Simulation summary

Crystal; Space group; Theory; Lowest optical phonon at the zone centre (negative if imaginary) [cm⁻¹]
YTiH6; Fm-3m, cubic; SevenNet-l3i5 (machine-learned potential); -329.4